First-principles data

Q: What does DFT (r2SCAN) give for Si on Y's site next to a vacancy of O in cubic Y2O3 (space group Ia-3) (charge -1, C1 symmetry, atom: the defect's Si, with 2 O and 2 Y as neighbours)?
A: The largest wavenumber from the one-atom partial Hessian (rest of the lattice frozen) is 478 cm⁻¹, the single-atom vibrational frequency along the axis of intermediate stiffness with all other atoms frozen is 427 cm⁻¹ and the lowest principal Einstein frequency of the atom with the rest of the lattice held fixed is 297 cm⁻¹.